Computed values

formula; space group; case; method; remark; average electron effective mass [m_e]
Lu2GaAlO6; Cm, No. 8; -; r2SCAN+rVV10; -; 0.37
Al4P2AsSb; Cm; -; PBEsol; doubtful; 0.32
ottemannite Sn2S3; -; +2.25% shear, axes [010] and [001]; PBE; doubtful; 0.82
NaLaHf2O6; I-42m, No. 121; +1% (110) biaxial strain; r2SCAN; -; 1.34